{"compound": "Au2Sc3CsTe6", "space_group": "C2/m", "method": "PET-OMat-S (machine-learned potential)", "frequency of the lowest Γ-point optical mode (negative values denote imaginary frequencies) [cm⁻¹]": -29.97}
{"compound": "Cd3Hg2SeTe4", "space_group": "I-4m2", "method": "PET-OMAD-S+D3(BJ) (machine-learned potential)", "frequency of the lowest Γ-point optical mode (negative values denote imaginary frequencies) [cm⁻¹]": 11.46}
{"compound": "NiPtRu2", "space_group": "Cm", "method": "MACE-MPA-0 (machine-learned potential)", "frequency of the lowest Γ-point optical mode (negative values denote imaginary frequencies) [cm⁻¹]": 95.50}
{"compound": "ordered InSe0.5S0.5", "space_group": "R3m", "method": "MACE-MPA-0+D3(BJ) (machine-learned potential)", "frequency of the lowest Γ-point optical mode (negative values denote imaginary frequencies) [cm⁻¹]": 47.65}
{"compound": "ScMgSe2I", "space_group": "I-4m2", "method": "DFT (PBEsol)", "frequency of the lowest Γ-point optical mode (negative values denote imaginary frequencies) [cm⁻¹]": 34.41}
{"compound": "ordered NbAs0.5P0.5", "space_group": "Imm2", "method": "DFT-LDA", "frequency of the lowest Γ-point optical mode (negative values denote imaginary frequencies) [cm⁻¹]": 162.3}
{"compound": "CuCoHf2Ge2", "space_group": "R3m", "method": "DFT (PBEsol)", "frequency of the lowest Γ-point optical mode (negative values denote imaginary frequencies) [cm⁻¹]": 97.87}
{"compound": "NiTiSi", "space_group": "P4/nmm", "method": "MACE-MPA-0 (machine-learned potential)", "frequency of the lowest Γ-point optical mode (negative values denote imaginary frequencies) [cm⁻¹]": 156.0}
{"compound": "Ni3Fe2", "space_group": "Immm", "method": "PET-OMat-S (machine-learned potential)", "frequency of the lowest Γ-point optical mode (negative values denote imaginary frequencies) [cm⁻¹]": 116.0}
{"compound": "Pb3S2Se", "space_group": "I4/mmm", "method": "DFT (PBEsol)", "frequency of the lowest Γ-point optical mode (negative values denote imaginary frequencies) [cm⁻¹]": 27.72}
{"compound": "Sn2CdNi", "space_group": "P-3m1", "method": "PET-OMat-S (machine-learned potential)", "frequency of the lowest Γ-point optical mode (negative values denote imaginary frequencies) [cm⁻¹]": 77.43}
{"compound": "HfWC", "space_group": "P3m1", "method": "PET-OMat-S (machine-learned potential)", "frequency of the lowest Γ-point optical mode (negative values denote imaginary frequencies) [cm⁻¹]": 120.5}
{"compound": "Sn2CuAu", "space_group": "Pnnm", "method": "SevenNet-l3i5 (machine-learned potential)", "frequency of the lowest Γ-point optical mode (negative values denote imaginary frequencies) [cm⁻¹]": 29.50}
{"compound": "BN", "space_group": "Fmm2", "system": "freestanding sheet, 2 monolayers", "method": "rev-vdW-DF2", "frequency of the lowest Γ-point optical mode (negative values denote imaginary frequencies) [cm⁻¹]": -29.91}
{"compound": "ordered Ba0.5Sr0.5F2", "space_group": "R-3m", "method": "DFT (PBEsol)", "frequency of the lowest Γ-point optical mode (negative values denote imaginary frequencies) [cm⁻¹]": 80.75}
{"compound": "AuK5Sb2", "space_group": "R-3m", "method": "DFT (PBE)", "frequency of the lowest Γ-point optical mode (negative values denote imaginary frequencies) [cm⁻¹]": 34.98}